First-principles data

Q: What does r2SCAN give for Zr2TiNb intermetallic (space group #225)?
A: The site moments (Zr) is 0.17 μB, the site moments (Ti) is 1.42 μB and the site moments (Nb) is -1.23 μB.

Q: What does r2SCAN give for Eu2Co2O2SeS (space group #156)?
A: The site moments (Se) is -0.13 μB and the site moments (S) is -0.14 μB.